Computed values

Formula  Symmetry  System  Theory  Remark  Result  observed
trigonal ordered In0.5Al0.5N  P3m1, trigonal  +1.5% biaxial strain in the (0001) plane  MACE-MPA-0 (machine-learned potential)  -  volume 13.5 Å³ per atom  -
NbVN2  Pmma  +1.5% biaxial strain in the (010) plane, other dimensions held  rev-vdW-DF2  -  density of states within about 0.2 eV of the Fermi level 0.313 states/eV per atom  -
SnPtS4  C2/m  -  optB88-vdW  -  volume 21.5 Å³ per atom  -
orthorhombic Ga2AlAs3  Imm2, orthorhombic  -2% biaxial strain in the (001) plane  HSE06@PBE  -  computed smallest direct gap 1.825 eV  -
orthorhombic MgTl2FeF6  Cmmm, orthorhombic  -  PBE+U  -  largest spin moment on one atom 3.800 μB  -
cubic BaTiO3  Pm-3m  -  DFT (PBE)  -  shear modulus (Hill average) 107.9 GPa; Young's modulus (Hill average) 264.6 GPa; elastic constant C11 278.7 GPa; elastic constant C12 101.7 GPa; elastic constant C44 123.3 GPa  Young's modulus = 120 GPa (cubic, ceramic, above Tc), C11 = 214 GPa (cubic), C12 = 140 GPa (cubic), C44 = 119 GPa (cubic); BaTiO3 (tetragonal, P4mm): shear modulus = 67 GPa (polycrystal, 293 K)
ordered In0.5Ga0.5Se  -  freestanding sheet  SevenNet-l3i5 (machine-learned potential)  -  mean in-plane Young's modulus of the sheet 39.85 N/m  -
Sb2Te3  -  freestanding sheet, +4% uniaxial strain in its plane, at right angles to a shortest lattice vector  DFT-LDA  -  electron effective mass 0.10 electron masses  -
trigonal SnSi5C6  P31m, trigonal  -  WC  -  hole mass (harmonic mean over directions) 0.662 m_e  -
tetragonal ordered HgSe0.8Te0.2  I-4m2, tetragonal  -2% uniaxial strain along [001]  MACE-MPA-0 (machine-learned potential)  -  lowest optical phonon at the zone centre (negative if imaginary) 20.75 cm⁻¹  -
monoclinic MnPd  C2/m, monoclinic  -  DFT (PBEsol)  -  shortest distance from Pd to its first shell of neighbours 2.648 Å; longest distance from Pd to its first shell of neighbours 2.903 Å  -
trigonal WMoS2Se2  P3m1, trigonal  -  optB86b-vdW  -  hole mass (harmonic mean over directions) 0.809 m_e  -
CdBe4S4Te  R3m  -  DFT (PBE)  -  hole mass (harmonic mean over directions) 0.349 m_e  -
tetragonal MnFeNi2  P4/mmm, tetragonal  -1% biaxial strain in the (001) plane  RPBE  -  density of states within about 0.4 eV of the Fermi level 0.959 states/eV per atom; largest spin moment on one atom 3.146 μB; energy relative to the unstrained cell 1.582 meV/atom; mean in-plane stress, positive in tension -2.153 GPa  -
rhombohedral MgCuO2  R-3m, rhombohedral  -  DFT (PBEsol)  -  lowest optical phonon at the zone centre (negative if imaginary) 142.1 cm⁻¹  -
ZrSnS4  -  sheet  DFT (PBEsol)  -  lattice constant a 3.628 Å; lattice constant b 6.379 Å; mean distance to the nearest neighbour 2.546 Å; height between the outermost atoms 2.929 Å  -
trigonal HfWN2  P-3m1, trigonal  +0.5% biaxial strain in the (10-10) plane  DFT (PBEsol)  -  density of states within about 0.2 eV of the Fermi level 0.211 states/eV per atom; mean Fermi velocity 4.292 10⁵ m/s; energy relative to the unstrained cell 1.036 meV/atom; mean in-plane stress, positive in tension 3.269 GPa  -
BaSrHfZrO6  P4/nmm  -  r²SCAN0  -  computed band gap 6.11 eV  -
tetragonal ZnSn3O4  I4mm, tetragonal  -  r²SCAN+D3(BJ)  without LO-TO splitting  highest zone-center phonon 589 cm⁻¹  -
orthorhombic SnGeSi2O8  Imm2, orthorhombic  +1% uniaxial strain along [010]  optB88-vdW  -  computed band gap 2.17 eV  -
tetragonal CaZrO2I2  P4mm, tetragonal  at 2 GPa  DFT-LDA  -  electron effective mass 0.67 electron masses  -
cubic perovskite SrHfO3  -  -  DFT (PBE)  -  shear modulus (Hill average) 99.86 GPa; Young's modulus (Hill average) 248.8 GPa; elastic constant C11 341.0 GPa; elastic constant C12 74.39 GPa; elastic constant C44 82.19 GPa  SrHfO3 (orthorhombic perovskite, Pnma): shear modulus = 87.9 GPa (ceramic, 298 K, 91% dense, ultrasonic pulse-echo); SrHfO3 (perovskite, Pnma): Young's modulus = 194 GPa
Al2PAs  R3m  +4.5% biaxial strain in the (0001) plane  GW (G0W0@PBE)  -  computed smallest direct gap 2.102 eV  -
orthorhombic Tb2Cr3Ru  Ama2, orthorhombic  -  DFT (PBE)  -  volume 17.8 Å³ per atom  -